- AgCoPdO$_4$ (Imma), at 300 kelvin: r2SCAN+U lattice contribution to the thermal conductivity parallel to a 9.5 W/m·K, κ$_{ph}$ ∥ b 11 W/m·K, lattice part of the thermal conductivity along c 8.2 W/m·K